Calculated properties

Within HSE12s, CdMgS3Zn (R3m, No. 160) (ε_[11-20] = -1%, uniaxial) is found to have a calculated band gap of 2.9 eV.
AlCr8In (P-1, No. 2) was studied in HSE06 (remark: not the ground state; doubtful), where its calculated band gap equals 0.0 eV.